Computed values

Ru(0001) with a single adatom, reaction RuCl2* + PMe3(g) → RuCl2(PMe3)* at the added Ru atom (originally bonded to 3 Ru), 1.57 nm² cell
functional: rev-vdW-DF2//r2SCAN+rVV10
remark: not checked against measurements; a state may be metastable; its electronic state is in doubt
ΔE<sub>rxn</sub> for the ligand-uptake step: -1.64 eV

dissociation of adsorbed Al(CH<sub>3</sub>)Br into adsorbed Al(CH<sub>3</sub>) and Br on the Al/Sc-terminated Al<sub>3</sub>Sc(111) surface
functional: rev-vdW-DF2
remark: this method missed its lab check
activation energy from the adsorbed reactant: 0.16 eV